BaCu2SiS4 [I-42m, tetragonal] / PBEsol+D3(BJ) / minimum optical phonon frequency ω_min at the Γ point (imaginary modes negative) 57.91 cm-1
ScNb4Cu [P4/mmm] / PET-MAD-S 1.6 (machine-learned potential) / minimum optical phonon frequency ω_min at the Γ point (imaginary modes negative) -37.93 cm-1
Ta2CuAl5 [P4/mmm, tetragonal] / PET-OMAD-S (machine-learned potential) / minimum optical phonon frequency ω_min at the Γ point (imaginary modes negative) 70.81 cm-1
PbSiN2 [I-42d, tetragonal], fixed CaSiN2 cell / r2SCAN / minimum optical phonon frequency ω_min at the Γ point (imaginary modes negative) -243.6 cm-1
ordered Hg0.2Zn0.8S0.2Se0.8 [R3m, rhombohedral], +0.5% isotropic strain within the (10-10) plane / MACE-MPA-0 (machine-learned potential) / minimum optical phonon frequency ω_min at the Γ point (imaginary modes negative) 23.29 cm-1
CuAu5 [Cmmm, orthorhombic] / r2SCAN / minimum optical phonon frequency ω_min at the Γ point (imaginary modes negative) 58.15 cm-1
SrPbSeO6 [P312, trigonal], fixed SrPbTeO6 cell / r2SCAN / minimum optical phonon frequency ω_min at the Γ point (imaginary modes negative) 94.24 cm-1 / direction-averaged optical dielectric constant 4.030 / orientationally averaged refractive index in the long-wavelength limit 2.007
Ti3AuN [Pm-3m, cubic], +2% isotropic strain within the (001) plane / PET-OMat-S (machine-learned potential) / minimum optical phonon frequency ω_min at the Γ point (imaginary modes negative) 116.0 cm-1
dipotassium tetrabromopalladate [I4/mmm, tetragonal] / r2SCAN / minimum optical phonon frequency ω_min at the Γ point (imaginary modes negative) 43.06 cm-1 / direction-averaged optical dielectric constant 3.022 / orientationally averaged refractive index in the long-wavelength limit 1.738
ZnCrF6 [R-3] / GAM / minimum optical phonon frequency ω_min at the Γ point (imaginary modes negative) 99.29 cm-1
pyrochlore scandium pyrosilicate, -3% isotropic strain within the (111) plane / r2SCAN (remark: doubtful: two programs disagree under PBEsol) / minimum optical phonon frequency ω_min at the Γ point (imaginary modes negative) -62.78 cm-1
AgScIrPt [F-43m, cubic] / PET-MAD-S 1.6 (machine-learned potential) / minimum optical phonon frequency ω_min at the Γ point (imaginary modes negative) 103.8 cm-1
Hf3Al2B4 [R32] / r2SCAN / minimum optical phonon frequency ω_min at the Γ point (imaginary modes negative) 114.2 cm-1
K2Ca2AsP [P-4m2] / PBEsol / minimum optical phonon frequency ω_min at the Γ point (imaginary modes negative) 69.71 cm-1 / direction-averaged optical dielectric constant 5.901 / orientationally averaged refractive index in the long-wavelength limit 2.429
Cd4HgZnS6 [P3m1], on the lattice of Cd4HgZnSe6 / MACE-MPA-0 (machine-learned potential) / minimum optical phonon frequency ω_min at the Γ point (imaginary modes negative) 23.93 cm-1
BeHg3S2Se2 [Fmm2, orthorhombic], +2% (001) biaxial strain, out-of-plane dimension fixed / r2SCAN / minimum optical phonon frequency ω_min at the Γ point (imaginary modes negative) 22.43 cm-1
CdZnSi2As4 [I-4], +1% biaxial strain in the (100) plane / PBEsol / minimum optical phonon frequency ω_min at the Γ point (imaginary modes negative) 57.46 cm-1
seleninyl difluoride [P1, triclinic], under 1 GPa / rVV10 / minimum optical phonon frequency ω_min at the Γ point (imaginary modes negative) 117.9 cm-1
Sr4ZnIn [P4/mmm, tetragonal] / AM05 / minimum optical phonon frequency ω_min at the Γ point (imaginary modes negative) 41.52 cm-1
Rb2NaInF6 [I4/m, tetragonal] / BLYP+D3(BJ) (remark: doubtful) / minimum optical phonon frequency ω_min at the Γ point (imaginary modes negative) 50.05 cm-1
NiAs-type scandium monotelluride, +1% isotropic strain within the (11-20) plane / PBEsol / minimum optical phonon frequency ω_min at the Γ point (imaginary modes negative) 117.0 cm-1
In4NAs3 [P3m1, trigonal], under 1.5 GPa / MACE-MPA-0 (machine-learned potential) / minimum optical phonon frequency ω_min at the Γ point (imaginary modes negative) 29.84 cm-1
Nb2Mo4CuPt [Pmmm] / PET-OMat-S (machine-learned potential) / minimum optical phonon frequency ω_min at the Γ point (imaginary modes negative) 58.40 cm-1
ordered Mg0.5Cd0.5HOCl [P3m1, trigonal] / MACE-MPA-0 (machine-learned potential) / minimum optical phonon frequency ω_min at the Γ point (imaginary modes negative) 36.77 cm-1
AgAuSn8 [C222, orthorhombic], +2% (100) biaxial strain, out-of-plane dimension fixed / r2SCAN / minimum optical phonon frequency ω_min at the Γ point (imaginary modes negative) 27.36 cm-1
Hf2VMo2 [R-3m, rhombohedral], +3.6% [11-20] uniaxial strain, lateral dimensions fixed / HSE06 / minimum optical phonon frequency ω_min at the Γ point (imaginary modes negative) 111.7 cm-1
ZnZr3N4 [I4/mmm] / PBEsol / minimum optical phonon frequency ω_min at the Γ point (imaginary modes negative) 116.7 cm-1 / phonon contribution to the basal-plane electrical resistivity at 300 K 20.55 μΩ·cm / ρph(300 K) along c 53.71 μΩ·cm / total EPC strength λ 0.673 / electronic mean free path ℓ at 300 K 5.095 nm
TlNbOBr4 [C2], +1.8% shear strain between [010] and [100] / r²SCAN+rVV10 / minimum optical phonon frequency ω_min at the Γ point (imaginary modes negative) 30.09 cm-1
zinc germanium diphosphide [I-42d, tetragonal], fixed ZnGeAs2 cell / PBEsol / minimum optical phonon frequency ω_min at the Γ point (imaginary modes negative) 97.85 cm-1
AlLa2Y [I-4m2, tetragonal] / PBEsol / minimum optical phonon frequency ω_min at the Γ point (imaginary modes negative) 15.27 cm-1
zinc fluosilicate [Fm-3m, cubic] / PBEsol / minimum optical phonon frequency ω_min at the Γ point (imaginary modes negative) -67.76 cm-1 / direction-averaged optical dielectric constant 2.045 / orientationally averaged refractive index in the long-wavelength limit 1.430 / birefringence n∥ − n⊥ relative to the optic axis 0.000
AgCaScF6 [P3, trigonal] / PET-MAD-S 1.6 (machine-learned potential) / minimum optical phonon frequency ω_min at the Γ point (imaginary modes negative) 32.64 cm-1